DFT results

1. reaction Si2Cl6* → 2 SiCl3* on Si-terminated NbSi2(10-12) precovered with 5.2 Br per nm², 1.53 nm² surface supercell: r2SCAN+rVV10//rev-vdW-DF2 (remark: the same calculation in rev-vdW-DF2 missed its lab check on clean surfaces' barriers; the surface itself rearranges; the barrier may be too low, as DFT didn't follow the whole path) activation barrier from the adsorbed reactant 1.60 eV